{"compound": "Ga2MoO6", "space_group": "P42/mnm", "method": "HSE06 with spin–orbit coupling", "intrinsic electrical conductivity in the a direction divided by the relaxation time at 900 K [×10¹⁸ per Ω m s]": 1.6e-05, "intrinsic electrical conductivity in the c direction divided by the relaxation time at 900 K [×10¹⁸ per Ω m s]": 3.7e-05}
{"compound": "AgFeO₄", "space_group": "P1̄", "method": "r²SCAN+U", "band gap pressure coefficient [meV/GPa]": 4.9, "calculated band gap volume deformation potential [eV]": -0.34, "calculated volume deformation potential of the minimum direct band gap [eV]": 0.08, "volume scaling exponent of the magnetic moment": 0.24, "bulk modulus [GPa]": 69.1}
{"compound": "CaBi₆V₄O₂₀", "space_group": "P1̄", "system": "molybdenum-on-vanadium substitution, 2i, frac. coords. 0.06 0.27 0.76, growth conditions minimizing the defect's E_form", "method": "r²SCAN with HSE06 band edges", "ΔH_f (E_F = E_VBM + E_g/2) [eV]": -0.26}
{"compound": "rhombohedral LaAlO3", "space_group": "R-3c", "system": "Ca on La's site next to interstitial H", "method": "HSE06", "binding energy (> 0 is attractive) for Fermi level at the valence band maximum [eV]": 0.24, "binding energy (> 0 is attractive) for Fermi level in the middle of the gap [eV]": 0.46, "binding energy (> 0 is attractive) for Fermi level at the conduction band minimum [eV]": -0.08}
{"compound": "ferroelectric orthorhombic ZrO₂", "system": "silicon-on-zirconium substitution, optimal growth conditions for forming the defect", "method": "r²SCAN with HSE06 band edges", "remark": "further charges may be stable", "formation energy at the VBM for charge state +4 [eV]": -1.01, "formation energy at the VBM for charge state +3 [eV]": -0.28, "formation energy at the VBM for charge state +2 [eV]": 0.49, "formation energy at the VBM for charge state +1 [eV]": 1.67}
{"compound": "stannite-type Cu₂MnSnS₄", "method": "r²SCAN with spin–orbit coupling", "m_L(Mn) with the spin axis along [0 0.31 1] [μ_B]": 0.004, "orbital moment of Mn for a-axis magnetisation [μ_B]": 0.004}
{"compound": "LaAuSi₃", "space_group": "I4mm", "system": "recoil-free γ-ray resonance absorption by gold-197", "method": "r2SCAN", "ΔE_Q(Au) [mm/s]": -0.72, "gold electric field gradient (V_zz) [×10²¹ V/m²]": -6.74, "asymmetry parameter of the electric field gradient at Au": 0.00}
{"compound": "Y2Cu2O2TeSe", "space_group": "P4mm", "method": "HSE06 with spin–orbit coupling", "a-axis Seebeck coefficient α_a (undoped, T = 900 K) [μV K⁻¹]": -65}
{"compound": "Ag₂FeSn₃Se₈", "space_group": "R3̄m", "method": "r2SCAN", "mean Bader basin volume V_Bader of Ag [Å³]": 23.8, "mean Bader basin volume V_Bader of Fe [Å³]": 12.0, "mean Bader basin volume V_Bader of Sn [Å³]": 17.7, "mean Bader basin volume V_Bader of Se [Å³]": 29.9}
{"compound": "Ba₂MgF₆", "space_group": "I4/mmm", "system": "free carriers (electrons)", "method": "HSE06 with spin–orbit coupling", "Seebeck coefficient S at T = 600 K and doping concentration 1e+18 cm⁻³ [μV K⁻¹]": -541, "Seebeck coefficient S at T = 600 K and doping concentration 1e+19 cm⁻³ [μV K⁻¹]": -344, "Seebeck coefficient S at T = 600 K and doping concentration 1e+20 cm⁻³ [μV K⁻¹]": -167, "Seebeck coefficient S at T = 600 K and doping concentration 1e+21 cm⁻³ [μV K⁻¹]": -59}
{"compound": "Mg₂Pd₃Au₂", "space_group": "C2/m", "method": "r2SCAN", "magnitude of e²qQ/h at the Au site [MHz]": 150, "highest-frequency Au NQR line [MHz]": 74.9}
{"compound": "CoP₂O₇", "space_group": "P1̄", "method": "HSE06", "calculated minimum direct band gap [eV]": 2.59}